- bare Rh(111), surface Rh atom (bonded to 9 Rh, and to Cl and W of the adsorbate; 0.1 Å above the adsorbate-free surface's top heavy atom; one of 2 alike) beside the adsorbed product of the step WCl5 → WCl4* + Cl*, coverage 1.01 per nm²: r²SCAN ΔSCF on r²SCAN+rVV10 geometries (remark: its lab check passed, but had no case like this; the product may have lower forms) E_B(Rh 3d5/2) (E_F = 0, calibrated to one experimental line) 307.00 eV, Rh 3d5/2 core-level shift with respect to the substrate line -0.22 eV, Rh 3d5/2 BE shift from the substrate line (initial-state part only) -0.33 eV, relaxation contribution to the Rh 3d5/2 chemical shift with respect to the substrate peak 0.11 eV